First-principles data

When an O atom (neighbours In at 2.19 Å (which has 5 O), In at 2.21 Å (5 O), In at 2.23 Å (5 O), In at 2.32 Å (6 O); 2.64 Å from the defect) at an O vacancy (charge +1; the missing O was bonded to 2 In and 1 Zn; nearest metals Zn at 1.9 Å, In at 2.0 Å, In at 2.0 Å, Ga at 3.3 Å and Zn at 3.6 Å) in amorphous InGaZnO4 (cooled at 3 K/ps) is calculated with HSE06 on r2SCAN geometries (remark: a learned potential made the glass; this form is never the stable one in HSE06), the s-orbital spin population in the atom's PAW sphere is 0.013 electrons and the on-site p spin magnetisation within the PAW radius is 0.070 electrons.